monoclinic zirconia in P2_1/c, oxygen vacancy defect complexed with chlorine at the oxygen position, charge -2, spin 1/2, on the O site with 4 Zr at a mean 2.21 Å and the O site with 3 Zr at a mean 2.09 Å, about C1 symmetry, nucleus: Zr with 7 O at 2.06 to 2.25 Å, 3.44 Å from the atom with the most spin by hybrid DFT (HSE06) (remark: not checked against measurements) => quadrupolar coupling constant of ⁹¹Zr -26.3 MHz, quadrupole asymmetry parameter 0.26